{"formula": "bixbyite Lu2O3", "case": "neutral V_O center, 40-atom cell, O-rich", "xc": "MACE-MPA-0 (machine-learned potential)", "defect formation energy [eV]": 5.2}
{"formula": "Cu3Au-type PtNi3", "case": "neutral B_i center, 32-atom cell, Ni-rich", "xc": "r2SCAN", "remark": "doubtful: it includes the strain energy of another functional's geometry", "defect formation energy [eV]": -0.1}
{"formula": "MoGeSi", "sg": "I4mm", "case": "neutral Mo_Ge center, 27-atom cell, from the pure elements", "xc": "LDA", "defect formation energy [eV]": 3.0}
{"formula": "MgO", "case": "neutral Li_i center, 54-atom cell, O-rich", "xc": "LDA", "defect formation energy [eV]": 5.3}